Simulation summary

| Formula | Space group | System | Method | Remark | Axial ¹⁸¹Ta hyperfine coupling b (A∥ = a + 2b) [MHz] |
|---|---|---|---|---|---|
| monoclinic zirconia | P2_1/c, #14 | complex of a Cl atom occupying an O lattice site and a Ta atom occupying a Zr lattice site, charge -1, spin 1/2, on the O site with 3 Zr at a mean 2.09 Å, about C1 symmetry, nucleus: Ta with 6 O at 2.09 to 2.32 Å and 1 Cl at 2.39 Å, part of the defect and with the most spin | PBEsol on HSE06 geometries | transition-metal guests' couplings missed their lab check; this charge is never the stable one; the orbital term is left out, and may be large; the isotropic part lacks core polarization | -46.8 |
| monoclinic hafnium oxide | P2_1/c, #14 | complex of a S atom occupying an O lattice site and a Ta atom occupying a Hf lattice site, charge 0, spin 1/2, on the O site with 3 Hf at a mean 2.08 Å, about C1 symmetry, nucleus: Ta with 6 O at 2.08 to 2.21 Å and 1 S at 2.32 Å, part of the defect and with the most spin | hybrid DFT (HSE06) | transition-metal guests' couplings missed their lab check; the orbital term is left out, and may be large; the isotropic part lacks core polarization; in a test radical the isotropic part was over 25% off the all-electron value | -57.8 |
| wurtzite GaN | P63mc | Ta on Ga's site, charge +1, spin 1/2, about Cs symmetry, nucleus: Ta with 4 N at 1.98 to 2.05 Å, part of the defect and with the most spin | PBEsol on HSE06 geometries | transition-metal guests' couplings missed their lab check; the orbital term is left out, and may be large; the isotropic part lacks core polarization | 42.7 |
| ordered Hf0.5Zr0.5O2 | Pc, #7 | complex of a Ta atom occupying a Hf lattice site and an Y atom occupying a Zr lattice site, polar orthorhombic phase, Hf and Zr in alternate (001) planes, charge -1, spin 1/2, about C1 symmetry, nucleus: Ta with 7 O at 1.95 to 2.29 Å, part of the defect and with the most spin | PBEsol on HSE06 geometries | transition-metal guests' couplings missed their lab check; the orbital term is left out, and may be large; the isotropic part lacks core polarization | -61.2 |